{"formula": "abstraction reaction Si(OCH₃)₄ + H → Si(OCH₂)(OCH₃)₃ + H₂ in the gas phase", "xc": "PBE0-D3(BJ)//ωB97X-D3(BJ)", "H(products) − H(reactants) at 298 K [kJ/mol]": -24.9}
{"formula": "transition state of the gas-phase protolysis Si(CH3)3(N(CH3)2) + HI → SiI(CH3)3 + HN(CH3)2", "case": "step 2 of 2 along the singlet reaction coordinate", "xc": "ωB97X-D3(BJ)", "magnitude of the imaginary wavenumber [1/cm]": 103, "q_Hirshfeld (first reactant fragment) [e]": 0.20}
{"formula": "a-InGaZnO₄ (cooling rate 270 K/ps)", "case": "O atom (bonded to 1 In, 1 Ga and 1 Zn; 3.52 Å from the defect) at an O vacancy (charge 0; the missing O was bonded to 2 In and 1 Zn; nearest metals Zn at 1.7 Å, In at 1.8 Å, In at 2.3 Å, Ga at 3.2 Å and Ga at 3.2 Å)", "xc": "HSE06 on r2SCAN geometries", "remark": "such values missed their lab check; a learned potential made the glass", "nuclear quadrupole coupling constant C_Q of ¹⁷O [MHz]": 5.59}
{"formula": "wurtzite gallium(III) nitride", "sg": "P6₃mc", "case": "arsenic substitutional on nitrogen, total magnetic moment 1 μB for q = +1 and 0 μB for q = 0", "xc": "HISS", "remark": "such values missed their lab check", "spectral width of the emission at T = 0 K (e⁻ capture, initial q = +1) [eV]": 0.43}
{"formula": "trimolybdenum silicide", "sg": "Pm3̄n", "case": "exactly stoichiometric", "xc": "PBEsol + transition-state theory with r2SCAN vibrations", "remark": "the same calculation in r2SCAN missed its lab check on diffusion in compounds; a lower path may exist", "Ea of the formula-unit net-transport diffusivity (not tracer) at 300 °C [eV]": 5.47, "log10 D of whole formula units (D in cm²/s, net transport, not tracer) at 100 °C": -72.6, "log10 D of whole formula units (D in cm²/s, net transport, not tracer) at 300 °C": -46.8, "log10 D of whole formula units (D in cm²/s, net transport, not tracer) at 400 °C": -39.7}
{"formula": "the reaction CoCp(CO)2* + H* → Co(CO)2* + CpH* on Si-terminated CoSi2(111)", "xc": "harmonic transition-state theory on r2SCAN+rVV10//rev-vdW-DF2", "remark": "the same calculation in rev-vdW-DF2 missed its lab check on barriers; DFT didn't follow the whole path", "base-10 logarithm of the per-site forward rate constant in s⁻¹ at 200 °C and unit coverages": -3.0, "base-10 logarithm of the per-site forward rate constant in s⁻¹ at 300 °C and unit coverages": -0.2, "base-10 logarithm of the per-site forward rate constant in s⁻¹ at 400 °C and unit coverages": 1.8, "log10 of the reverse rate constant in s⁻¹ at 300 °C, per site at unit coverages": -8.4}
{"formula": "gaseous n-C3F7OCH3", "case": "name: heptafluoropropyl methyl ether", "xc": "r2SCAN-D4//ωB97X-D3(BJ)", "remark": "not checked against measurements", "adiabatic ionization energy (AIE) with the cation as a loose complex of fragments [eV]": 10.68, "adiabatic electron affinity for forming the anion as weakly bound fragments [eV]": 1.01, "vertical electron detachment energy of the weakly bound anionic fragment complex [eV]": 4.71}
{"formula": "RuCpEt(CO)2 adsorbed on bare Ru(0001)", "case": "coverage 0.99 per nm², reacted: split into RuC8H10O (on Ru) and CO (on Ru), 1 Ru-C bond opened", "xc": "r2SCAN+rVV10", "remark": "this method missed its lab check; other products may be lower", "energy change on reactive adsorption of the gas-phase molecule (negative if exothermic) [eV]": -3.71}